Calculated properties

Crystal & Symmetry & System & Theory & Remark & Result \\
\hline
CH2CHCHCH2 on Ir(111) & - & - & rev-vdW-DF2 & - & shortest C–Ir bond length between adsorbate and surface 2.13 Å; length of the longest C-C bond within the adsorbed species 1.49 Å \\
Nb & Im-3m & Mo on Nb's site at the coherent twin boundary on (112), after sliding sideways from the ideal structure & PBEsol on r2SCAN geometries & not checked against measurements & ΔE_seg (site adjacent to the fault plane, nearest position, negative = segregation favored) 0.151 eV; minimum segregation energy among sites near the fault, negative if attractive 0.031 eV \\
R3m-phase InGaZnO4 doped on the Zn site at Nb/(Nb + Zn) = 11.1 at.% (1.4×10²¹ Nb atoms/cm³) & - & layered Ga/Zn ordering, periodically repeated neutral impurities, r2SCAN lattice of the pure host crystal, spin-orbit coupling not included & DFT-r2SCAN & not checked against measurements & doping-induced valence band edge shift (aligned at the host cores) -0.207 eV; band-unfolding weight of the VBM state 69 %; percentage contribution of niobium to the valence band maximum (VBM) 0.4 %; Ev(minority spin) − Ev(majority spin) 0.005 eV; CBM shift upon doping, with host-core alignment -0.014 eV; band-unfolding weight of the CBM state 98 % \\
YAG (Y3Al5O12) & Ia-3d & interstitial Mo & r2SCAN with HSE06 band edges & a lower state may be missing; an unsure finite-size correction & E_ZPL (electron capture, initial charge +4) 3.57 eV; E_rel (e⁻ capture at q = +4) 1.13 eV; avg. phonon energy (e⁻ capture at q = +4) 80 meV; lower limit of the Huang-Rhys parameter for electron capture at q = +4 14.0; classical ΔEb for nonradiative electron capture at charge +4 1.32 eV; luminescence band width at 300 K for capture of an electron by the defect with charge +4 0.74 eV \\
β-Si3N4 & P63/m, hexagonal & Mg_Si-O_N complex, charge 0, spin 1/2, on the N site with 3 Si at a mean 1.74 Å, about C1 symmetry, nucleus: Mg with 3 N at 1.91 to 2.00 Å and 1 O at 1.96 Å, part of the defect, 2.0 Å from the atom with the most spin & DD-PBE0 on HSE06 geometries & - & N↑ − N↓ in the atom's Voronoi cell -0.001 electrons \\
amorphous InGaZnO4 with a low mass density of 5.53 g cm⁻³ & - & O atom (bonded to 1 In, 1 Ga and 1 Zn; to 1 In, 1 Ga and 2 Zn without the defect; 2.74 Å from the defect) at an O vacancy holding one H (charge +1; as H on metal; the missing O was bonded to 2 In and 1 Ga; nearest metals In at 2.0 Å, In at 2.2 Å, Ga at 2.9 Å, Ga at 3.1 Å and Zn at 3.2 Å) & HSE06 on r2SCAN geometries & such values missed their lab check; a learned potential made the glass & NQCC C_Q for ¹⁷O 4.06 MHz \\
tetragonal (P42/nmc) ZrO2 with Al on 6.25% of the cation sites and compensating vacancies on 1.56% of the O sites & - & clamped to the polar phase's (111) plane at -1% biaxial strain, in its own lowest orientation, one quasi-random Zr30Al2O63 cell & DFT-PBEsol & the same calculation in r2SCAN+rVV10 missed its lab check; the polar phase is strongly distorted & energy relative to the polar o-phase (Pca2_1) film -8.6 meV per formula unit \\
a 4-atom Ir cluster on Pt(111) & - & unreacted with the surface & r2SCAN+rVV10 & this method missed its lab check; includes a change of the slab's own moment; the program warned about an electronic state & energy of the heaped or upright form less the flat-lying form 0.59 eV \\
a-In-Ga-O (cation ratio In:Ga = 1:5) & - & Ga atom (with a share of the trapped electrons; neighbours O at 1.92, 1.96, 2.03 and 2.18 Å; nearest metal Ga at 2.48 Å; 4.47 Å from the defect) at interstitial H (charge -1; as a hydroxyl; nearest metals Ga at 2.4 Å, Ga at 2.4 Å, In at 2.5 Å, In at 2.6 Å and Ga at 3.0 Å) & LAK ΔSCF on r2SCAN geometries & not checked against measurements; a learned potential made the glass; metals trap two of the electrons, and in HSE06 such forms are almost never as stable as charge +1; without the cell's charged background, about 0.2 eV higher per unit of positive charge & Ga 2p core-level shift (CLS) from the mean Ga binding energy in the pristine film -0.31 eV \\
non-crystalline SiO2 with 4.1 surface OH groups per square nanometer & - & bis(cyclopentadienyl)cobalt adsorbed, slab cell with a surface area of 1.45 nm² & rev-vdW-DF2//r2SCAN+rVV10 & not checked against measurements; one patch of a glass that a learned potential made; the slab has a lower form & adsorption energy of the intact molecule, negative when bound -0.81 eV \\
gas-phase ion-pair formation e⁻ + La(tBu)Cl2 → La(tBu)Cl⁺ (rearranged) + Cl⁻ + e⁻ & - & - & B2GP-PLYP-D3(BJ)//ωB97X-D3(BJ) & not checked against measurements & reaction threshold energy from thermochemistry at 0 K 6.95 eV \\
Mo(NMe2)4 adsorbed on bare θ-TaN(0001), ending in Ta & - & non-dissociative adsorption, θ = 1.12 nm⁻² & r2SCAN+rVV10 & the program warned about an electronic state; partly dissociated, with a bond stretched by over 18%; the surface is metastable, as it has a lower form; at best metastable, as a reacted form is lower in r2SCAN+rVV10 & total Bader charge summed over the adsorbate atoms, net of nuclear charge -1.58 e; adsorbate-induced work-function shift, Δφ -2.18 eV \\
the Ru vacancy on Al-terminated CsCl-type RuAl(100) & - & ideal cut, lowest-energy termination & DFT-r2SCAN & not checked against measurements; uses lower magnetic states in which it wasn't relaxed & attempt frequency (Vineyard) 24 THz; imaginary-mode frequency magnitude νi at the TS 2.9 THz \\
free pair of neutral nitrogen and iodine atoms & - & lowest state identified, atoms colliding head-on, vs. initial relative kinetic energy & scalar-relativistic ωB97M-V & not checked against measurements & distance of closest approach at 1 eV 1.568 Å; distance of closest approach at 3 eV 1.494 Å; distance of closest approach at 10 eV 1.349 Å; distance of closest approach at 30 eV 1.166 Å; distance of closest approach at 100 eV 0.922 Å; distance of closest approach at 300 eV 0.676 Å \\
Si substituting for Hf at the 180° domain wall on (010) in ferroelectric orthorhombic (Pca2_1) HfO2 & - & with the tetragonal pattern reversed and the polar layers in register, which is locally Pbca, at +1% biaxial strain across the polar axis, charge 0, defect at (0, 0, 0) of the non-polar parent's cell, one defect per 53 Å² of wall, wall moving with oxygen crossing the cation plane & HSE06 on r2SCAN+rVV10 geometries & not checked against measurements & pristine-wall migration barrier for the same area of wall 0.973 eV \\
Si-I & - & point defect Gd_Si & r2SCAN with HSE06 band edges & not converged with the cell's size; a charge may not be stable; unreliable, as a larger cell changes the relaxation energy greatly; this method missed its lab check on levels & average phonon energy for hole capture in charge state -1 25 meV \\
reaction W(N(CH3)2)2* → W(CH3NCH2)(N(CH3)2)* + H* on W(110) & - & - & harmonic transition-state theory on optB88-vdW//rev-vdW-DF2 & the same calculation in rev-vdW-DF2 missed its lab check on barriers & log10 k_fwd (s⁻¹) at 200 °C 3.5; log10 k_fwd (s⁻¹) at 300 °C 5.2; log10 k_fwd (s⁻¹) at 400 °C 6.3; log10 of the backward rate constant in site⁻¹ s⁻¹ at 300 °C and unit coverages -0.7 \\
gas-phase reaction P(OEt)3 + H2O → P(OH)(OEt)2 + EtOH & - & - & transition-state theory on CCSD(T)//PBE0-D3(BJ) & not checked against measurements; the barrier from the reactants' complex may be much higher & log10 k_eff (s⁻¹) per molecule at 100 Pa co-reactant pressure and 200 °C -16.4; log10 k_eff (s⁻¹) per molecule at 100 Pa co-reactant pressure and 300 °C -13.2; log10 k_eff (s⁻¹) per molecule at 100 Pa co-reactant pressure and 400 °C -10.9 \\
YSi & Cmcm, orthorhombic & randomly placed Si vacancies, 6.2 defects per 100 lattice sites, i.e. 12% of the Si sublattice, static lattice, directionally averaged & LDA + Kubo-Greenwood on PBEsol geometries & not checked against measurements; run without spin, though such a defect may be magnetic & ρ_res 137 μΩ cm; residual electrical resistivity normalized by defect concentration 22 μΩ cm per % of sites \\
gas-phase DI channel e⁻ + HfCl3Br → 2e⁻ + HfCl2Br⁺ + Cl & - & - & B2GP-PLYP-D3(BJ)//ωB97X-D3(BJ) & not checked against measurements & reaction threshold energy from thermochemistry at 0 K 12.93 eV \\
Ru & P63/mmc, hexagonal & close-packed steps (A and B in turn) on the (0001) surface, average of the two alternating single-layer steps on the unreconstructed stepped (0 1 -1 12) surface with 14.0 Å wide terraces & DFT-PBEsol & such dipoles came out smaller than the few measured ones & dipole moment per step-edge period μ_step (positive for a work function decrease) 0.197 D \\
W/o-Hf0.5Zr0.5O2/W stack in short circuit ((001)-oriented Pca2_1 film, (110)-oriented metal) & - & 8 cation planes thick, ordered alloy, bcc W strained to fit the film, abrupt single-domain model, polarization counted from cubic fluorite, with 1 O removed for each outermost cation at its top interface, polarized toward the top interface & PBEsol with a finer k-mesh on r2SCAN+rVV10 geometries & the same calculation in HSE06 missed its lab check & electron barrier height for polarization directed away from the interface 1.17 eV; electron Schottky barrier height with polarization pointing toward the interface 0.39 eV; hole Schottky barrier height with polarization pointing away from the interface 2.84 eV; hole barrier Φh at the interface with positive bound polarization charge 3.61 eV \\
hcp Ru(0001) / 6 atomic planes of Ta-terminated anti-CdI2-type Ta2N(0001) / hcp Ru(0001) junction & - & layers given from bottom to top, coincidence supercell of 9:7:9 surface cells, strain ≤ 0.2%, close-packed directions rotated by 19° then 19° from one crystal to the next & r2SCAN + Landauer transport & this method missed its lab check on sharp joins of pure metals; an idealized interface & resistance-area product 1.45 fΩ m²; ⟨R⟩, average electron reflection probability 71.2 %; Landauer–Büttiker conductance per unit area 0.4891 ×10¹⁵ S/m² \\
an isolated pair of neutral Br and Y atoms & - & lowest electronic state found, spin-unrestricted & scalar-relativistic CCSD(T) & unlike r2SCAN's & net number of unpaired electrons at 1 Å 0.00; net number of unpaired electrons at 1.3 Å 2; net number of unpaired electrons at 1.4 Å 0.00 \\
bare anatase TiO2(101) & - & ordered monolayer of the alcohol C12H26O (R-OH → RO* + H*, R = dodecyl, H* on a surface anion) & optB88-vdW on rev-vdW-DF2 geometries & not checked against measurements; a small difference, which magnifies errors; at one density or more, protons moved, so the layer isn't quite the equation's product & ΔE_rxn per additional molecule for a coverage change from 2.58 to 3.45 nm⁻² (exothermic if negative) -2.3 eV; ΔE_rxn per additional molecule for a coverage change from 3.45 to 5.17 nm⁻² (exothermic if negative) -2.5 eV \\
gas-phase reaction C6H5NH2 + Si(OH)(OSiH3)3 → H2O + Si(OSiH3)3(NHC6H5) & - & second reactant: a molecular model of a lone silanol; surface modeled: silica & ωB97X-D3(BJ) & - & entropy change of the reaction at 298 K and 1 bar -48.0 J/(mol K); zero-point energy correction to the reaction enthalpy -4.8 kJ/mol \\
Sc-terminated ScSi(010) with one Sc atom in the surface plane replaced by Cu & - & axes c < a < b & rev-vdW-DF2 & this method missed its lab check on pure metals & substitution energy E_sub (Cu on the Sc site, elemental solid reference states) 1.83 eV \\
HF adsorbed on a free monolayer of MoS2, with one top S in 16 missing & - & coverage 0.72 per nm², intact & r2SCAN+rVV10 & not checked against measurements & adsorption energy E_ads (negative = exothermic) -0.23 eV \\
periclase (MgO) & - & point defect Co_Mg, defect charge of +1 & DFT-HSE06 & - & on-site IFC of Co (isotropic) 25.7 eV/Å² \\
adsorbate-free Mo (110) facet & - & Mo atom (in C10H24MoN3; bonded to 3 N, and to 2 Mo of the surface) of reacted Mo(NtBu)2(NMe2)2 (split into C10H24MoN3 (on Mo) and C2H6N (on Mo)), surface coverage 0.65 nm⁻² & PBEsol ΔSCF on r2SCAN+rVV10 geometries & not checked against measurements; other products may be lower; less sure for a transition metal in a compound & core-level Mo 3d5/2 binding-energy shift (relative to Mo bonded to 4 N in gaseous Mo(NtBu)2(NMe2)2, after adding the adsorbate-free surface's work function) -1.85 eV \\
intermediate IM2 in the attack of HCl on Ge(OH)F2-OGe(OH)3 (a molecular model of GeO2) leading to Ge–O cleavage in water & - & 3 further explicit waters, etchant at 1 mol/L, its parts already together, associative path; at this point: adduct & B3LYP-D4/C-PCM & - & Ge–O(leaving group) distance 1.820 Å; new-bond length d(Ge–Cl) 2.261 Å; angle θ between the newly formed bond and the bond to the leaving group (LG) 97 degrees \\
monoclinic HfO2 & P21/c, monoclinic & point defect Cu_i, N↑ − N↓ equivalent to 1 μB at q = 0 and 0 μB at q = -1 & DFT-r2SCAN & one charge is never the lowest (negative U); such barriers missed their lab check, and real ones can be far lower & classical barrier to electron trapping by the defect in charge state 0, from configuration-coordinate curves 0.01 eV; Marcus barrier for electron capture in charge state 0 0.01 eV \\